Calculated properties

formula  symmetry  theory  ε″ (interband, 3 eV)  ε″ (interband, 5 eV)
La2Ag12Al5  R-3m  r2SCAN  9.5  5.5